Computed values

We ran MACE-MPA-0 (machine-learned potential) on HgZn$_{3}$Se$_{2}$Te$_{2}$ [Pm] and found that its G$_{Hill}$ is 19.36 GPa, its Young's modulus E in the Hill approximation is 50.78 GPa, its Hill-averaged Poisson ratio is 0.311, its polycrystalline P-wave velocity is 3.446 km/s, its speed of sound (shear waves, polycrystal) is 1.803 km/s and its elastic-constant Debye temperature T$_{D}$ is 197.2 K.
We ran PBE+D3(BJ) on Sn$_{5}$ZnO$_{6}$ [Pmm2] (-2% axial strain in the [010] direction) and found that its average electron effective mass is 0.49 m₀.